First-principles data

V4Cr3Fe2 (space group P-3m1) | r²SCAN | magnetization M 0.0 Bohr magnetons per atom
Ba$_2$InMoO$_6$ (space group R$\bar{3}$m) | r2SCAN+U | magnetization M 0.1 Bohr magnetons per atom
Ca$_6$Zn$_2$N (space group Fm$\bar{3}$m) | r²SCAN | magnetization M 0.1 Bohr magnetons per atom
Rb$_2$RhNp$_3$O$_{12}$ (space group P$\bar{1}$) | r²SCAN | magnetization M 0.0 Bohr magnetons per atom
NaCaCoF$_6$ (space group C2) | r2SCAN+U | magnetization M 0.1 Bohr magnetons per atom
Sr$_3$Ru$_4$O$_{12}$ (space group I4/mmm) | r²SCAN | magnetization M 0.5 Bohr magnetons per atom
KCaZnF6 (space group Imma) | r²SCAN | magnetization M 0.0 Bohr magnetons per atom
La$_3$Fe$_3$Ga (space group Cmcm) | r²SCAN | magnetization M 0.0 Bohr magnetons per atom
Rb$_2$CuCl$_3$F (space group Amm2) | r2SCAN+U+rVV10 | magnetization M 0.0 Bohr magnetons per atom
CaLa$_3$Fe$_4$O$_{12}$ (space group Pm) | r2SCAN+U | magnetization M 0.0 Bohr magnetons per atom
Ca$_2$Cr$_2$N$_3$ (space group C2/m) | r²SCAN | magnetization M 0.0 Bohr magnetons per atom
Sc$_6$Zr$_3$In (space group P2$_1$/m) | r²SCAN | magnetization M 0.0 Bohr magnetons per atom
Mn$_2$Fe$_2$NiIrGa$_2$ (space group P$\bar{4}$m2) | r²SCAN | magnetization M 0.0 Bohr magnetons per atom
Li$_2$PbRuCl$_8$ (space group P$\bar{1}$) | r2SCAN+rVV10 | magnetization M 0.0 Bohr magnetons per atom
CrFe$_5$Rh$_6$ (space group Immm) | r²SCAN | magnetization M 1.5 Bohr magnetons per atom
Cs$_2$NaCdF$_6$ (space group Fm$\bar{3}$m) | r²SCAN | magnetization M 0.1 Bohr magnetons per atom
TaNb(PO$_4$)$_3$ (space group R3c) | r²SCAN | magnetization M 0.1 Bohr magnetons per atom
SrRuOsO$_6$ (space group P312) | r²SCAN | magnetization M 0.0 Bohr magnetons per atom
Na$_3$Tl$_3$IrO$_8$ (space group R$\bar{3}$m) | r²SCAN | magnetization M 0.1 Bohr magnetons per atom
Ti$_3$Rh$_2$Cu (space group P4/mmm) | r²SCAN | magnetization M 0.0 Bohr magnetons per atom
Tl$_2$CuNp$_3$O$_{12}$ (space group P$\bar{1}$) | r2SCAN+U | magnetization M 0.1 Bohr magnetons per atom
Ca3CoC4 (space group C2/m) | r²SCAN | magnetization M 0.0 Bohr magnetons per atom
AgMnIn$_2$Se$_4$ (space group Fmm2) | r2SCAN+rVV10 | magnetization M 0.6 Bohr magnetons per atom
BaRhPuO$_6$ (space group P$\bar{3}$1c) | r²SCAN | magnetization M 0.0 Bohr magnetons per atom